Sc3Co3Ge2As (space group P-62m) was studied in r²SCAN (remark: the magnetic order is undecided), where its energy advantage of parallel spin alignment over the best alternative arrangement equals -3 meV per magnetic atom.
Within HSE, CsFeO2 (space group P213) is found to have an energy advantage of parallel spin alignment over the best alternative arrangement of -346 meV per magnetic atom.
CoBaN (space group Cmcm) was studied in r²SCAN, where its energy advantage of parallel spin alignment over the best alternative arrangement equals -225 meV per magnetic atom.
Within r²SCAN, Sc12Ti3Fe5Ni3Be (space group R3m) is found to have an energy advantage of parallel spin alignment over the best alternative arrangement of -5 meV per magnetic atom.
Within r²SCAN, Ti9V2Co2NiC11 (space group P4/mmm) (remark: the magnetic order is undecided) is found to have an energy advantage of parallel spin alignment over the best alternative arrangement of 0.0 meV per magnetic atom.
Within r²SCAN, TaBa₂O₅ (space group P1̄) (remark: the magnetic order is undecided) is found to have an energy advantage of parallel spin alignment over the best alternative arrangement of 0.0 meV per magnetic atom.
TaFe₂Ca₂N₅ (space group C2/m) was studied in r²SCAN, where its energy advantage of parallel spin alignment over the best alternative arrangement equals -331 meV per magnetic atom.
Mn₆CN₂ (space group I4₁/amd) was studied in r2SCAN+rVV10, where its energy advantage of parallel spin alignment over the best alternative arrangement equals -129 meV per magnetic atom.
Ti₂O₃ (space group Cc) was studied in r2SCAN+U, where its energy advantage of parallel spin alignment over the best alternative arrangement equals -51 meV per magnetic atom.
Ir₃ZrRhBi₃O₁₄ (space group R3̄m) was studied in r²SCAN (remark: the magnetic order is undecided), where its energy advantage of parallel spin alignment over the best alternative arrangement equals 2 meV per magnetic atom.
Within r²SCAN, Fe₅B₃ (space group I4/mcm) is found to have an energy advantage of parallel spin alignment over the best alternative arrangement of 103 meV per magnetic atom.
VGa₃O₆ (space group P1̄) was studied in r2SCAN+U, where its energy advantage of parallel spin alignment over the best alternative arrangement equals -15 meV per magnetic atom.
Within r²SCAN, Ir₂Sc₂FeNa₃O₉ (space group P6̄m2) is found to have an energy advantage of parallel spin alignment over the best alternative arrangement of -328 meV per magnetic atom.
Within r2SCAN+rVV10, TaY₂S₅ (space group Pnma) (remark: the magnetic order is undecided) is found to have an energy advantage of parallel spin alignment over the best alternative arrangement of 1.5 meV per magnetic atom.
Within r²SCAN, Ti3Cr3GeSiSb (space group P-6) is found to have an energy advantage of parallel spin alignment over the best alternative arrangement of 117 meV per magnetic atom.
RuInNiLaO₆ (space group P1̄) was studied in r2SCAN+U, where its energy advantage of parallel spin alignment over the best alternative arrangement equals -14 meV per magnetic atom.
Ti₂Mn₃CdO₈ (space group Imm2) was studied in r2SCAN+U, where its energy advantage of parallel spin alignment over the best alternative arrangement equals -30 meV per magnetic atom.
CuFeHf2O6 (space group P-1) was studied in r2SCAN+U, where its energy advantage of parallel spin alignment over the best alternative arrangement equals -6 meV per magnetic atom.
Ti₃O₅ (space group Cmc2₁) was studied in r2SCAN+U, where its energy advantage of parallel spin alignment over the best alternative arrangement equals -10 meV per magnetic atom.
ordered MnHg₀.₅Cd₀.₅ (space group P4/mmm) was studied in r²SCAN, where its energy advantage of parallel spin alignment over the best alternative arrangement equals -58 meV per magnetic atom.
Within r2SCAN+U, Ti₂HfO₅ (space group Cmcm) (remark: the magnetic order is undecided) is found to have an energy advantage of parallel spin alignment over the best alternative arrangement of -4.3 meV per magnetic atom.
RuHfScNi₃Ba₆O₁₈ (space group R3m) was studied in r2SCAN+U, where its energy advantage of parallel spin alignment over the best alternative arrangement equals -27 meV per magnetic atom.
Ru₃ErO₉ (space group R3̄m) was studied in r²SCAN (remark: 4f moments left out), where its energy advantage of parallel spin alignment over the best alternative arrangement equals -183.6 meV per magnetic atom.
Within r2SCAN+U, Rh₄FeCu₃O₉ (space group P6̄m2) is found to have an energy advantage of parallel spin alignment over the best alternative arrangement of -320 meV per magnetic atom.
NbO₂ (space group C2/m) was studied in r2SCANh, where its energy advantage of parallel spin alignment over the best alternative arrangement equals 2 meV per magnetic atom.
Within r²SCAN, Mn4AsPo2 (space group I4/mmm) is found to have an energy advantage of parallel spin alignment over the best alternative arrangement of -278 meV per magnetic atom.
Within r2SCAN+U, VO (space group P63/mmc) is found to have an energy advantage of parallel spin alignment over the best alternative arrangement of -508 meV per magnetic atom.
AuPdV (space group Pmmn) was studied in r²SCAN, where its energy advantage of parallel spin alignment over the best alternative arrangement equals -171 meV per magnetic atom.
Within r²SCAN, Fe₂LuGeC (space group Cmcm) is found to have an energy advantage of parallel spin alignment over the best alternative arrangement of -165 meV per magnetic atom.
Within r2SCAN+U+rVV10, CuO (space group C2/c) is found to have an energy advantage of parallel spin alignment over the best alternative arrangement of -70 meV per magnetic atom.
Ru₂BiO₅ (space group Pnma) was studied in r2SCAN+rVV10, where its energy advantage of parallel spin alignment over the best alternative arrangement equals -26 meV per magnetic atom.
CrFeNi₂O₅ (space group C2/m) was studied in r2SCAN+U, where its energy advantage of parallel spin alignment over the best alternative arrangement equals -110 meV per magnetic atom.